DFT results

compound  symmetry  case  functional  remark  E_form [eV]
orthorhombic As3Ga6In2Sb5  #42  neutral Sb_i defect, 32-atom host supercell, chemical potentials taken from the elemental phases  MS-PBEl  doubtful: it includes the strain energy of another functional's geometry  3.1
monoclinic MgS5SeZn5  #8  neutral Vac_Zn defect (site 1 of 5), 36-atom host supercell, chemical potentials taken from the elemental phases  r²SCAN+rVV10  doubtful: it includes the strain energy of another functional's geometry  4.3
monoclinic Pb8S5SeTe2  #10  neutral Vac_Pb defect (next to 3 S, 2 Se and 1 Te), 32-atom host supercell, chemical potentials taken from the elemental phases  r²SCAN+rVV10  -  2.5
BaCuSi2O6  I4/mmm  neutral H interstitial, 40-atom cell, from the pure elements  DFT-HSE06  doubtful: it includes the strain energy of another functional's geometry  2.1
Mg2Ga  R32  neutral Mg vacancy (next to 6 Ga and 6 Mg), 24-atom cell, Ga-rich  PET-OMAD-S (machine-learned potential)  -  0.0
trigonal AgAl3Ni  #156  neutral Ag_Ni defect, 45-atom host supercell, chemical potentials taken from the elemental phases  optB88-vdW  doubtful: it includes the strain energy of another functional's geometry  2.0
tetragonal MgNi9Sb2  #123  neutral Ni_Mg defect, 48-atom host supercell, chemical potentials taken from the elemental phases  SevenNet-0 (machine-learned potential)  -  0.7
Zr4CuP  P4/mcc  neutral Zr-on-Cu antisite, 24-atom cell, from the pure elements  DFT-HSE06  doubtful: it includes the strain energy of another functional's geometry  1.0
monoclinic C5SiTa4Zr2  #6  neutral Vac_C defect (site 4 of 5), 24-atom host supercell, chemical potentials taken from the elemental phases  OFR2  doubtful: it includes the strain energy of another functional's geometry  1.8
alpha-B2CaH8  #70  neutral Vac_B defect, 44-atom host supercell, chemical potentials taken from the elemental phases  vdW-DF-cx  doubtful: it includes the strain energy of another functional's geometry  2.9
monoclinic AlIn4N5  #8  neutral Vac_N defect (site 4 of 5), 30-atom host supercell, chemical potentials taken from the elemental phases  DFT-PBEsol  -  1.4
tetragonal Ge4SnSr2Zn3  #115  neutral Zn_Ge defect (site 1 of 3), 30-atom host supercell, chemical potentials taken from the elemental phases  MACE-MPA-0 (machine-learned potential)  -  0.1